crystal; functional; remark; TS C···Si distance (bond cleavage) [angstrom]; magnitude of the TS imaginary frequency with the slab atoms held fixed [cm-1]; net Bader charge of the adsorbate at the transition state [e]; zero-point energy correction to the forward activation energy [eV]
step cyclo[C(CH₂CH₃)(SiI₃)CHCHCHCH]* → (C5H4Et)* + SiI₃* on Ni/Si-terminated NiSi(010) (axes b < a < c); rev-vdW-DF2; the surface itself rearranges; 2.52; 114; -1.15; -0.05